Computed values

Crystal & Space group & Case & Functional & Remark & Result \\
\hline
MnBeZn2O4 & I-42m & -2.4% uniaxial strain along [110] & CAM-B3LYP & - & largest atomic spin magnetic moment 4.239 μ_B; E_strain 3.295 meV atom⁻¹; uniaxial stress (tension positive) -4.119 GPa \\
Ba2OsBiO6 & R-3 & at 1.5 GPa & DFT-PBEsol & not the ground state & largest atomic spin magnetic moment 1.495 μ_B \\
RbCrS2 & R3m & +2% equibiaxial strain in (10-10), other strain components zero & MS-PBEl & - & largest atomic spin magnetic moment 3.076 μ_B; E_strain 6.607 meV atom⁻¹; mean in-plane stress (negative in compression) 2.406 GPa \\
ZrMn2O6 & P-31m & at 10 GPa & DFT-PBEsol & not the ground state & largest atomic spin magnetic moment 2.458 μ_B \\